First-principles data

compound  symmetry  case  theory  result
Ti5In4Ge  #123  -  DFT-PBEsol  cell volume per atom 17.8 Å³ per atom
MgSnO2  #59  -  revTPSS  hole eff. mass (directional harmonic avg.) 0.706 m_e
AgCu2Al  #6  +1.2% [010] uniaxial strain  DFT-r2SCAN  D(E) averaged from about 0.2 eV below to about 0.2 eV above EF 0.267 states/eV per atom; axial stress under uniaxial loading (tensile positive) 0.677 GPa
Zr10CrW  #2  -  DFT-PBEsol  D(E) averaged from about 0.4 eV below to about 0.4 eV above EF 1.357 states/eV per atom; modulus of rigidity (Hill average) 36.59 GPa; Young's modulus E in the Hill approximation 98.20 GPa; Poisson's ratio (Voigt–Reuss–Hill average) 0.342; longitudinal acoustic velocity (polycrystalline average) 4.442 km s⁻¹; S-wave velocity of the polycrystalline material 2.176 km s⁻¹